We ran r2SCAN on Cu4ZnGe2S7 (space group Cc, no. 9) and found that its magnetic moment is 0.0 μ_B/atom.
When AlTi8Nb8Sb7O48 (space group P1, no. 1) is calculated with r²SCANh, the magnetic moment is 0.0 μ_B/atom.
When Lu(SeO3)F (space group P21/c, no. 14) is calculated with HSE06, the magnetic moment is 0.0 μ_B/atom.
When CdAl2SnAs4 (space group I-42m, no. 121) is calculated with HSE06+D3, the magnetic moment is 0.0 μ_B/atom.